| crystal | space group | functional | remark | result | measured |
|---|---|---|---|---|---|
| Ta3IrSi4 | Pm | MACE-MPA-0 (machine-learned potential) | doubtful: it relaxed to a cell whose proportions differ from the given one's by over 8% | shear modulus (Hill average) 44.84 GPa; Young's modulus (Hill average) 124.3 GPa | - |
| Cd2MgTe3 | #186 | PBE | - | shear modulus (Hill average) 12.55 GPa; Young's modulus (Hill average) 33.59 GPa; elastic constant C11 52.61 GPa; elastic constant C12 28.31 GPa; elastic constant C13 22.61 GPa | - |
| wurtzite CdTe | P63mc | bond-order (force field) | - | shear modulus (Hill average) 15.79 GPa; Young's modulus (Hill average) 41.48 GPa; elastic constant C11 59.36 GPa; elastic constant C12 27.79 GPa; elastic constant C13 23.81 GPa; elastic constant C33 63.58 GPa | CdTe (F-43m): shear modulus 14.2 GPa; CdTe (zincblende, F-43m): Young's modulus 37 GPa |
| Ta2Nb3C5 | Amm2 | PET-OMAD-S (machine-learned potential) | - | shear modulus (Hill average) 117.1 GPa; Young's modulus (Hill average) 305.9 GPa | - |